{"compound": "clean, atomically flat fcc Ir(111)", "system": "primitive surface unit cell", "method": "LAK + Boltzmann transport", "remark": "the same calculation in r2SCAN missed its lab check", "surface diffuseness 1 − p (0 = fully specular)": 0.480, "one surface's contribution to (ρ − ρ0)d in a thick film [μΩ cm nm]": 2.84, "degree of diffuse electron scattering 1 - p without relaxation (0 when purely specular)": 0.480, "Δρ·d per surface, thick-film limit, p = 0 [μΩ cm nm]": 5.92}
{"compound": "otherwise clean GaAs(111)A-2×2", "system": "reaction AsH3(g) + CH3* → AsH2* + CH4(g) (exchange with a surface group; the molecule's H atom bonds to the surface group's C atom, and the rest of the molecule stays on the surface) at a surface Ga atom, a neighbouring As bears H, 1.66 nm² cell", "method": "RPBE//r²SCAN+rVV10", "remark": "not checked against measurements", "transition-state energy relative to the adsorbed state [eV]": 1.11, "transition-state energy relative to the separated reactants [eV]": 1.11, "reverse reaction barrier relative to the adsorbed product state [eV]": 1.90}
{"compound": "cubic boron nitride", "system": "O on the N site (O_N), charge state +1, free-carrier scattering neglected", "method": "r²SCAN + T-matrix and Boltzmann transport", "remark": "this method missed its lab check on dopants that give free carriers; the defect's scattering is probably a little low", "defect concentration for a 10% reduction in lattice thermal conductivity at 300 K [cm⁻³]": 3.4e+19, "defect concentration for a 50% reduction in lattice thermal conductivity at 300 K [cm⁻³]": 7.1e+20}
{"compound": "oxygen vacancy near the a-HfO2/a-InGa3Zn2O8 interface", "system": "2.6 Å into the amorphous InGa3Zn2O8 from interface 2, total charge +1, reaction: H in the O vacancy → the vacancy + H on a nearby anion", "method": "r²SCAN + transition-state theory with a kT/h prefactor", "remark": "one path at one site in one model; the products have a lower arrangement; not checked against measurements", "base-10 logarithm of the reverse rate constant (s⁻¹) including zero-point energy at 125 °C": 10.9, "base-10 logarithm of the reverse rate constant (s⁻¹) including zero-point energy at 400 °C": 11.9}